Q: What does r²SCAN give for a (010) slab of YBO₃ (Cmcm)?
A: The surface energy γ is 0.97 J m-2.

Task: estimate the r²SCAN result for Y2ScS3 (P-3m1).
Answer: average volume per atom 19.9 Å³/atom

Task: estimate the an optimally tuned hybrid (PBE-based) result for AgAlTeSe (I2₁2₁2₁).
Answer: tuned percentage of short-range HF exchange 35.2 % and Wannier spread Ω of the orbital used for tuning 3.14 Å²

Q: What does r2SCAN+rVV10 give for a (001) slab of MgC₂ (P4₂/mnm)?
A: The surface energy γ is 0.53 J m-2.

Task: estimate the r²SCAN result for ZrTa₃N₆ (P2₁/m).
Answer: γ (most stable face and termination) 1.13 J m-2 and work function ϕ of the energetically favoured termination of the easiest-to-form crystal face 4.69 eV

Task: estimate the r2SCAN+rVV10 result for the (013) surface of Tb6HgSe4 (Cmcm).
Answer: surface energy γ 1.08 J m-2

Q: What does HSE06 give for Ba₅Ge₂N₆ (C2/c)?
A: The computed minimum direct energy gap is 2.32 eV, the computed band gap with SOC is 2.30 eV, the mass density is 5.82 g/cm3 and the E_compound − E_competing phases is -8 meV/atom.

Task: estimate the r²SCAN result for irarsite (IrAsS) (P2₁3).
Answer: average volume per atom 16.4 Å³/atom

Q: What does PBEsol give for La₁₆FePd₃₁B₃₂C₁₆ (I4̄2m)?
A: The mass density is 8.11 g/cm3, the E_compound − E_competing phases is 22 meV/atom and the D(EF) is 0.40 per eV per atom.

Task: estimate the HSEsol result for CdPo (F4̄3m).
Answer: formation energy per atom -0.35 eV/atom

Task: estimate the RPBE result for a (011̄8) slab of YZr₃N₄ (R3̄m) (remark: on (01−18), next to N, Y and Zr).
Answer: RPBE energy of N₂ fragments coadsorbed on neighboring sites 2.05 eV

Q: What does r²SCAN give for Ca₃HgN (Pm3̄m)?
A: The maximum on-site magnetic moment is 0.36 μB, the Js is 0.00 T and the ferromagnetic stabilization energy relative to the lowest competing magnetic order is -106 meV per magnetic atom.